## C22H16Cd3N30S6 (P-1)
r²SCAN+rVV10 results
1s-projected electron count per H site in the occupied bands: 0.7
centre of gravity of the occupied H 1s states with respect to the top of the valence band: -7.87 eV
3p-projected electron count per S site in the occupied bands: 4.3
centre of gravity of the occupied S 3p states with respect to the top of the valence band: -1.92 eV

## GdLuCu2O2S2 (P4mm)
r²SCAN results
4f-projected electron count per Lu site in the occupied bands: 14
centre of gravity of the occupied Lu 4f states with respect to the top of the valence band: -4.14 eV
3d-projected electron count per Cu site in the occupied bands: 9.8
centre of gravity of the occupied Cu 3d states with respect to the top of the valence band: -2.12 eV
2p-projected electron count per O site in the occupied bands: 4.8
centre of gravity of the occupied O 2p states with respect to the top of the valence band: -3.93 eV